Calculated properties

compound, space group, method, remark, ballistic conductance per area (across the (001) plane) [×10¹⁵ S/m²], ballistic conductance per area (across the (100) plane) [×10¹⁵ S/m²], ballistic conductance per area (across the (010) plane) [×10¹⁵ S/m²], ballistic conductance per area (across the (110) plane) [×10¹⁵ S/m²], ballistic conductance per area (across the (101) plane) [×10¹⁵ S/m²], ballistic conductance per area (across the (011) plane) [×10¹⁵ S/m²]
Pt3Ge2, "Cmcm, no. 63", PBEsol, not checked against measurements; the lattice has imaginary phonons at 295 K in one or more functionals, 0.519, 0.747, 0.492, 0.726, 0.700, 0.507
LiRh3, "Imm2, no. 44", r²SCAN, not checked against measurements, 1.04, 1.39, 0.793, 1.37, 1.32, 1.03